Computed values

amorphous In-Ga-Zn oxide (In:Ga:Zn = 2:1:3), Zn atom (bonded to 5 O; 3.68 Å from the defect) at an O vacancy (charge +2; the missing O was bonded to 1 In, 1 Ga and 2 Zn; nearest metals Zn at 2.1 Å, Zn at 2.2 Å, In at 2.4 Å, Ga at 2.5 Å and In at 3.0 Å) by r2SCAN (remark: not checked against measurements; a learned potential made the glass; without the cell's charged background, about 0.2 eV higher per unit of positive charge; with the core hole its sign may differ) -> initial-state contribution to the Zn 1s binding energy shift from the average over Zn atoms in the defect-free film -0.17 eV, Zn 1s binding energy shift in the initial-state approximation, relative to the same atom without the defect -0.02 eV
amorphous In-Ga-Zn oxide (In:Ga:Zn = 2:1:1), Zn atom (bonded to 5 O; to 4 O without the defect; 3.40 Å from the defect) at an O vacancy (charge +2; the missing O was bonded to 2 In and 1 Zn; nearest metals In at 2.2 Å, Zn at 2.4 Å, In at 2.4 Å, In at 3.1 Å and Zn at 3.2 Å) by r2SCAN (remark: not checked against measurements; a learned potential made the glass; without the cell's charged background, about 0.2 eV higher per unit of positive charge; with the core hole its sign may differ) -> initial-state contribution to the Zn 1s binding energy shift from the average over Zn atoms in the defect-free film 0.40 eV, Zn 1s binding energy shift in the initial-state approximation, relative to the same atom without the defect 0.04 eV
amorphous mixed oxide of indium, gallium and zinc in the atomic proportions 1:3:2, Zn atom (neighbours O at 1.97, 2.04, 2.08 and 2.16 Å; nearest metal Ga at 3.15 Å; 3.43 Å from the defect) at interstitial H (charge +1; as a hydroxyl; nearest metals Ga at 2.4 Å, In at 2.7 Å, In at 2.7 Å, Ga at 3.0 Å and Zn at 3.3 Å) by r2SCAN (remark: not checked against measurements; a learned potential made the glass; without the cell's charged background, about 0.2 eV higher per unit of positive charge; with the core hole its sign may differ) -> initial-state contribution to the Zn 1s binding energy shift from the average over Zn atoms in the defect-free film 0.49 eV, Zn 1s binding energy shift in the initial-state approximation, relative to the same atom without the defect 0.47 eV
amorphous mixed oxide of indium, gallium and zinc in the atomic proportions 5:1:6, Zn atom (bonded to 4 O; 2.40 Å from the defect) at interstitial H (charge -1; as a hydroxyl; nearest metals Zn at 2.4 Å, In at 2.6 Å, In at 2.8 Å, In at 2.9 Å and In at 3.1 Å) by r2SCAN (remark: not checked against measurements; a learned potential made the glass; metals trap two of the electrons, and in HSE06 such forms are almost never as stable as charge +1; includes a lasting rearrangement of the glass; without the cell's charged background, about 0.2 eV higher per unit of positive charge; with the core hole its sign may differ) -> initial-state contribution to the Zn 1s binding energy shift from the average over Zn atoms in the defect-free film 0.20 eV, Zn 1s binding energy shift in the initial-state approximation, relative to the same atom without the defect 0.03 eV
amorphous Ga-Zn oxide (Ga:Zn = 1:5), Zn atom (bonded to 3 O and 1 H; to 4 O without the defect; 2.12 Å from the defect) at an O vacancy holding one H (charge +1; as H on metal; the missing O was bonded to 1 Ga and 3 Zn; nearest metals Zn at 1.5 Å, Zn at 2.1 Å, Zn at 2.1 Å, Ga at 2.4 Å and Zn at 3.4 Å) by r2SCAN (remark: not checked against measurements; a learned potential made the glass; without the cell's charged background, about 0.2 eV higher per unit of positive charge; with the core hole its sign may differ) -> initial-state contribution to the Zn 1s binding energy shift from the average over Zn atoms in the defect-free film 0.73 eV, Zn 1s binding energy shift in the initial-state approximation, relative to the same atom without the defect 0.88 eV
amorphous mixed oxide of indium, gallium and zinc in the atomic proportions 2:3:1, Zn atom (bonded to 4 O; 2.27 Å from the defect) at an O vacancy (charge +2; the missing O was bonded to 1 In, 2 Ga and 1 Zn; nearest metals Ga at 1.9 Å, Ga at 2.2 Å, Zn at 2.3 Å, In at 2.7 Å and Ga at 3.0 Å) by r2SCAN (remark: not checked against measurements; a learned potential made the glass; without the cell's charged background, about 0.2 eV higher per unit of positive charge; with the core hole its sign may differ) -> initial-state contribution to the Zn 1s binding energy shift from the average over Zn atoms in the defect-free film 0.75 eV, Zn 1s binding energy shift in the initial-state approximation, relative to the same atom without the defect 0.36 eV
amorphous mixed oxide of indium, gallium and zinc in the atomic proportions 4:2:3, Zn atom (bonded to 4 O; 2.67 Å from the defect) at an O vacancy holding one H (charge +1; as H on metal; the missing O was bonded to 2 In and 1 Ga; nearest metals Ga at 1.7 Å, In at 2.2 Å, In at 2.3 Å, Zn at 2.7 Å and Zn at 3.5 Å) by r2SCAN (remark: not checked against measurements; a learned potential made the glass; without the cell's charged background, about 0.2 eV higher per unit of positive charge; with the core hole its sign may differ) -> initial-state contribution to the Zn 1s binding energy shift from the average over Zn atoms in the defect-free film -0.13 eV, Zn 1s binding energy shift in the initial-state approximation, relative to the same atom without the defect 0.16 eV
amorphous In-Ga-Zn oxide (In:Ga:Zn = 2:1:2), Zn atom (bonded to 4 O; 3.71 Å from the defect) at interstitial H (charge -1; as a hydroxyl; nearest metals Zn at 2.3 Å, Ga at 2.5 Å, Ga at 2.5 Å, Zn at 2.6 Å and Zn at 2.8 Å) by r2SCAN (remark: not checked against measurements; a learned potential made the glass; metals trap two of the electrons, and in HSE06 such forms are almost never as stable as charge +1; without the cell's charged background, about 0.2 eV higher per unit of positive charge; with the core hole its sign may differ) -> initial-state contribution to the Zn 1s binding energy shift from the average over Zn atoms in the defect-free film -0.10 eV, Zn 1s binding energy shift in the initial-state approximation, relative to the same atom without the defect -0.09 eV
amorphous In-Zn mixed oxide with a molar In-to-Zn ratio of 1:3, Zn atom (bonded to 3 O and 1 H; to 4 O without the defect; 1.72 Å from the defect) at an O vacancy holding one H (charge -1; as H on metal; the missing O was bonded to 1 In and 3 Zn; nearest metals Zn at 2.0 Å, Zn at 2.1 Å, Zn at 2.4 Å, In at 2.5 Å and Zn at 3.1 Å) by r2SCAN (remark: not checked against measurements; a learned potential made the glass; it may ionize in a larger cell; metals trap two of the electrons, and in HSE06 such forms are almost never as stable as charge +1; includes a lasting rearrangement of the glass; without the cell's charged background, about 0.2 eV higher per unit of positive charge; with the core hole its sign may differ) -> initial-state contribution to the Zn 1s binding energy shift from the average over Zn atoms in the defect-free film 0.52 eV, Zn 1s binding energy shift in the initial-state approximation, relative to the same atom without the defect 0.39 eV
InGaZnO₄ in a low-density amorphous state at 5.53 g/cm³, Zn atom (bonded to 4 O; 3.97 Å from the defect) at interstitial H (charge -1; as a hydroxyl; nearest metals Ga at 2.3 Å, Zn at 2.4 Å, Zn at 2.7 Å, Ga at 2.8 Å and In at 2.9 Å) by r2SCAN (remark: not checked against measurements; a learned potential made the glass; metals trap two of the electrons, and in HSE06 such forms are almost never as stable as charge +1; without the cell's charged background, about 0.2 eV higher per unit of positive charge; with the core hole its sign may differ) -> initial-state contribution to the Zn 1s binding energy shift from the average over Zn atoms in the defect-free film -0.41 eV, Zn 1s binding energy shift in the initial-state approximation, relative to the same atom without the defect -0.59 eV
amorphous Ga-Zn oxide (Ga:Zn = 1:1), Zn atom (bonded to 4 O; 3.82 Å from the defect) at an O vacancy holding one H (charge -1; as H on metal; the missing O was bonded to 2 Ga and 2 Zn; nearest metals Ga at 1.3 Å, Zn at 1.8 Å, Zn at 2.1 Å, Zn at 3.2 Å and Zn at 3.4 Å) by r2SCAN (remark: not checked against measurements; a learned potential made the glass; metals trap two of the electrons, and in HSE06 such forms are almost never as stable as charge +1; without the cell's charged background, about 0.2 eV higher per unit of positive charge; with the core hole its sign may differ) -> initial-state contribution to the Zn 1s binding energy shift from the average over Zn atoms in the defect-free film -0.05 eV, Zn 1s binding energy shift in the initial-state approximation, relative to the same atom without the defect 0.07 eV
amorphous In-Ga-Zn oxide (In:Ga:Zn = 1:1:2), Zn atom (bonded to 4 O; 3.67 Å from the defect) at an O vacancy (charge 0; the missing O was bonded to 1 In and 3 Zn; nearest metals In at 1.6 Å, Zn at 1.8 Å, Zn at 2.3 Å, Zn at 2.4 Å and Ga at 3.6 Å) by r2SCAN (remark: not checked against measurements; a learned potential made the glass; with the core hole its sign may differ) -> initial-state contribution to the Zn 1s binding energy shift from the average over Zn atoms in the defect-free film -0.17 eV, Zn 1s binding energy shift in the initial-state approximation, relative to the same atom without the defect 0.03 eV
amorphous In-Ga-Zn oxide (In:Ga:Zn = 1:3:6), Zn atom (bonded to 5 O; 3.69 Å from the defect) at an O vacancy holding two H (charge 0; as two H on metals; the missing O was bonded to 1 Ga and 3 Zn; nearest metals Ga at 1.9 Å, Zn at 2.0 Å, Zn at 2.0 Å, Zn at 2.3 Å and Ga at 3.4 Å) by r2SCAN (remark: not checked against measurements; a learned potential made the glass; with the core hole its sign may differ) -> initial-state contribution to the Zn 1s binding energy shift from the average over Zn atoms in the defect-free film -0.55 eV, Zn 1s binding energy shift in the initial-state approximation, relative to the same atom without the defect -0.02 eV
amorphous mixed oxide of indium, gallium and zinc in the atomic proportions 5:1:3, Zn atom (bonded to 4 O; 2.42 Å from the defect) at interstitial H (charge -1; as a hydroxyl; nearest metals Zn at 2.4 Å, Ga at 2.5 Å, In at 2.6 Å, In at 2.7 Å and In at 2.8 Å) by r2SCAN (remark: not checked against measurements; a learned potential made the glass; metals trap two of the electrons, and in HSE06 such forms are almost never as stable as charge +1; without the cell's charged background, about 0.2 eV higher per unit of positive charge; with the core hole its sign may differ) -> initial-state contribution to the Zn 1s binding energy shift from the average over Zn atoms in the defect-free film 0.40 eV, Zn 1s binding energy shift in the initial-state approximation, relative to the same atom without the defect 0.50 eV
amorphous mixed oxide of indium, gallium and zinc in the atomic proportions 1:2:1, Zn atom (bonded to 4 O; 3.58 Å from the defect) at interstitial H (charge -1; as a hydroxyl; nearest metals Ga at 2.5 Å, Ga at 2.6 Å, Ga at 2.6 Å, In at 2.7 Å and Ga at 3.4 Å) by r2SCAN (remark: not checked against measurements; a learned potential made the glass; metals trap two of the electrons, and in HSE06 such forms are almost never as stable as charge +1; includes a lasting rearrangement of the glass; without the cell's charged background, about 0.2 eV higher per unit of positive charge; with the core hole its sign may differ) -> initial-state contribution to the Zn 1s binding energy shift from the average over Zn atoms in the defect-free film -0.17 eV, Zn 1s binding energy shift in the initial-state approximation, relative to the same atom without the defect 0.13 eV
amorphous Ga-Zn mixed oxide with a molar Ga-to-Zn ratio of 2:1, Zn atom (with a share of the trapped electrons; neighbours O at 1.93, 2.02 and 2.13 Å; nearest metal Ga at 2.35 Å; 3.72 Å from the defect) at interstitial H (charge -1; as a hydroxyl; nearest metals Ga at 2.4 Å, Zn at 2.4 Å, Ga at 2.7 Å, Ga at 2.9 Å and Ga at 2.9 Å) by r2SCAN (remark: not checked against measurements; a learned potential made the glass; metals trap two of the electrons, and in HSE06 such forms are almost never as stable as charge +1; includes a lasting rearrangement of the glass; without the cell's charged background, about 0.2 eV higher per unit of positive charge; with the core hole its sign may differ) -> initial-state contribution to the Zn 1s binding energy shift from the average over Zn atoms in the defect-free film 0.53 eV, Zn 1s binding energy shift in the initial-state approximation, relative to the same atom without the defect 0.40 eV